Computed values

- Sn$_5$C$_4$Ge in I$\bar{4}$: PBEsol orientationally averaged effective hole mass (harmonic average) 0.079 mₑ, Hill shear modulus 69.62 GPa, modulus of elasticity (Hill average) 172.2 GPa, elastic constant C$_{11}$ 186.1 GPa, elastic constant C$_{12}$ 61.61 GPa
- CuMg$_2$AlTe$_4$ in I$\bar{4}$2m: r2SCAN orientationally averaged effective hole mass (harmonic average) 0.565 mₑ, highest Γ-point phonon frequency of the simulation cell 303.1 cm⁻¹
- AlB4N5 in Imm2: OFR2 (remark: doubtful) orientationally averaged effective hole mass (harmonic average) 0.776 mₑ
- Hg2Zn3S4Se in I-4m2: r2SCAN orientationally averaged effective hole mass (harmonic average) 0.280 mₑ
- C$_6$N$_6$O$_3$ in P6$_3$/m: mTASK (remark: doubtful) orientationally averaged effective hole mass (harmonic average) 8.771 mₑ
- KIBr in C2/m: r2SCAN (remark: doubtful) orientationally averaged effective hole mass (harmonic average) 2.088 mₑ
- ScInSb$_2$Se$_6$ in Pm: mBJ orientationally averaged effective hole mass (harmonic average) 0.686 mₑ
- AgAuAl$_2$Se$_4$ in I$\bar{4}$: HSE06 orientationally averaged effective hole mass (harmonic average) 0.445 mₑ
- YNbO$_4$ in I4$_1$/amd: PBEsol orientationally averaged effective hole mass (harmonic average) 1.496 mₑ, Hill shear modulus 42.45 GPa, modulus of elasticity (Hill average) 115.3 GPa, elastic constant C$_{11}$ 234.3 GPa, elastic constant C$_{12}$ 70.25 GPa
- PbMgSSe in R3m: PBEsol orientationally averaged effective hole mass (harmonic average) 0.286 mₑ, Hill shear modulus 32.45 GPa, modulus of elasticity (Hill average) 83.00 GPa, elastic constant C$_{11}$ 99.03 GPa, elastic constant C$_{12}$ 39.46 GPa
- CdGaSbSe in R3m: TASK orientationally averaged effective hole mass (harmonic average) 0.135 mₑ
- Lu$_2$BiSbO$_6$ in R3: PBEsol orientationally averaged effective hole mass (harmonic average) 3.423 mₑ, Hill shear modulus 29.86 GPa, modulus of elasticity (Hill average) 71.16 GPa, highest Γ-point phonon frequency of the simulation cell 641.8 cm⁻¹, ΔE$_{mix}$ vs. R3c LuBiO$_3$ and R3c LuSbO$_3$ 14.94 meV per atom, ν (Hill average) 0.192
- CaAl$_2$S$_4$ in I422: LMBJ orientationally averaged effective hole mass (harmonic average) 1.387 mₑ
- Sn$_4$ZrS$_4$Se$_6$ in P3m1: MGGAC orientationally averaged effective hole mass (harmonic average) 0.466 mₑ
- AgBaIrH6 in F-43m: PBEsol orientationally averaged effective hole mass (harmonic average) 1.015 mₑ
- Sr$_4$GeSn in R$\bar{3}$m: r2SCAN orientationally averaged effective hole mass (harmonic average) 0.624 mₑ, Hill shear modulus 18.04 GPa, modulus of elasticity (Hill average) 44.64 GPa, elastic constant C$_{11}$ 50.56 GPa, elastic constant C$_{12}$ 15.66 GPa